First-principles data

copper molybdenum oxide CuMoO$_{4}$ in No. 63 by MGGAC → magnetic moment 0.2 μB/atom